Calculated properties

formula & symmetry & system & functional & remark & result \\
\hline
LaNd3O14Zr4 & R-3m & -3% isotropic strain within the (11-20) plane & CHGNet 0.3.0 (machine-learned potential) & - & energy relative to the unstrained cell 22.23 meV/atom; mean in-plane stress, positive in tension -8.363 GPa \\
Al2Ga2PSb3 & P3m1 & biaxially strained by +3% in the (0001) plane, cell otherwise fixed & HSE06 hybrid DFT & doubtful: it includes the strain energy of another functional's geometry & energy relative to the unstrained cell 18.35 meV/atom \\
Ga2GeSnTi2 & P4mm & +1% [110] uniaxial strain & SevenNet-l3i5 (machine-learned potential) & - & energy relative to the unstrained cell 0.445 meV/atom; uniaxial stress, positive in tension 0.774 GPa \\
ordered Cs0.75Rb0.25Cl & Cmmm & -1% [010] uniaxial strain & DFT (PBE) & - & energy relative to the unstrained cell 0.615 meV/atom; uniaxial stress, positive in tension -0.334 GPa \\
Ge3Se2SnTe2 & Pm & biaxially strained by -3% in the (001) plane, cell otherwise fixed & rev-vdW-DF2 & - & energy relative to the unstrained cell 18.20 meV/atom; mean in-plane stress, positive in tension -3.880 GPa \\
ordered Ti0.5Zr0.5S2 & P-3m1 & -2.4% isotropic strain within the (0001) plane & r²SCAN+D3(BJ) & - & energy relative to the unstrained cell 14.37 meV/atom; mean in-plane stress, positive in tension -4.595 GPa \\
LuAuGe & P63mc & +1% uniaxial strain along [0001], other dimensions held & DFT (PBEsol) & - & energy relative to the unstrained cell 1.062 meV/atom; uniaxial stress, positive in tension 1.631 GPa \\
C3GeSi4 & P-43m & biaxially strained by +3% in the (001) plane, cell otherwise fixed & DFT (PBEsol) & - & energy relative to the unstrained cell 24.06 meV/atom; mean in-plane stress, positive in tension 10.08 GPa \\
TaNbW2 & P2/m & -2% biaxial strain in the (001) plane & MACE-MPA-0 (machine-learned potential) & - & energy relative to the unstrained cell 14.70 meV/atom; mean in-plane stress, positive in tension -7.154 GPa \\
CdO4Se & Cmcm & +2.25% uniaxial deformation along [100], cell otherwise fixed & r2SCAN meta-GGA & - & energy relative to the unstrained cell 3.069 meV/atom; uniaxial stress, positive in tension 2.959 GPa \\
BaCaO6Ti2 & P4mm & -1.5% isotropic strain within the (001) plane & MACE-MPA-0 (machine-learned potential) & - & energy relative to the unstrained cell 1.854 meV/atom; mean in-plane stress, positive in tension -0.913 GPa \\
Al2Cu4Pt & R3m & -1.6% [0001] uniaxial strain & PET-OMAD-S (machine-learned potential) & - & energy relative to the unstrained cell 1.934 meV/atom; uniaxial stress, positive in tension -2.987 GPa \\
BaCaVO4 & I4mm & +3% biaxial strain in the (100) plane, other dimensions held & PET-OMat-S (machine-learned potential) & - & energy relative to the unstrained cell 12.97 meV/atom; mean in-plane stress, positive in tension 4.494 GPa \\
AsMoP & Cm & +1.6% [100] uniaxial strain & SevenNet-0 (machine-learned potential) & - & energy relative to the unstrained cell 1.466 meV/atom; uniaxial stress, positive in tension 1.798 GPa \\
ordered GaP0.25As0.75 & R3m & -1.5% [0001] uniaxial strain & GFN1-xTB (tight binding) & - & energy relative to the unstrained cell 1.624 meV/atom; uniaxial stress, positive in tension -1.482 GPa \\
As3Ga7InP5 & Cm & +2% [010] uniaxial strain & GFN1-xTB (tight binding) & - & energy relative to the unstrained cell 2.525 meV/atom; uniaxial stress, positive in tension 1.737 GPa \\